| Crystal | Space group | Theory | Result |
|---|---|---|---|
| TaNbC | C2/m | DFT-r2SCAN | CIE 1976 lightness 76; CIE 1976 a* coordinate 1; CIE b* 2; CIELAB chroma C* 2 |
| Ti4Ni2Pd3 | No. 12 | DFT-r2SCAN | dNN(Ti–Ni) 2.58 Å; dNN(Ti–Pd) 2.60 Å |
| LiVPt6 | No. 123 | DFT-r2SCAN | ΔEf -0.51 eV atom⁻¹ |
| Au4InGa2 | R-3m | DFT-r2SCAN | average Au Bader charge -0.57 e; average In Bader charge 0.86 e; average Ga Bader charge 0.72 e |
| Y2RhIrAl4 | Amm2 | DFT-r2SCAN | stiffness coefficient c44 29.4 GPa; stiffness coefficient c55 54.1 GPa; stiffness coefficient c66 87.3 GPa |
| Sc6RhAs2 | No. 189 | DFT-r2SCAN | width of the hyperbolic frequency range 0.00 eV; average imaginary part of the interband relative permittivity (800–2500 nm) 33 |
| Ce3RhPt2InPb2 | Amm2 | DFT-r2SCAN | magnetization 0.053 T; spin polarization at the Fermi level 11 % |
| RbUO2(AsO4) | No. 15 | DFT-r2SCAN | ΔEf -2.43 eV atom⁻¹ |
| Zr6AlP2 | No. 189 | DFT-r2SCAN | interband ε2 at 0.5 eV 42; interband ε2 at 0.75 eV 28; interband ε2 at 1 eV 31; interband ε2 at 1.25 eV 40; interband ε2 at 1.5 eV 39; interband ε2 at 2 eV 25 |
| IrO3 | No. 182 | DFT-r2SCAN | modulus of rigidity 119 GPa; Young's modulus E 297 GPa; Poisson's ratio 0.25; crystal density 9.54 g/cm3; bulk modulus under hydrostatic loading 195 GPa; universal elastic anisotropy (AU) 0.78 |
| YAu8In2 | No. 12 | DFT-r2SCAN | ΔEf -0.33 eV atom⁻¹ |
| LaAg2CuF8 | No. 2 | DFT-HSE06 | theoretical bandgap energy 0.00 eV |
| Cu7GaAl4 | No. 2 | DFT-r2SCAN | Al 3p electron count per atom (filled states) 2.6; normalized first moment of the occupied Al 3p projected density of states about EF -4.52 eV |
| CsSrCrCl6 | P312 | r2SCAN+U+rVV10 | E_hull 92 meV per atom; crystal density 2.64 g/cm3 |
| MnAu8Zn5 | No. 82 | DFT-r2SCAN | dNN(Au–Zn) 2.60 Å; dNN(Mn–Au) 2.70 Å |
| Ca3Ag2Ge3 | No. 63 | DFT-r2SCAN | interband ε2 at 3 eV 12; interband ε2 at 5 eV 6.0 |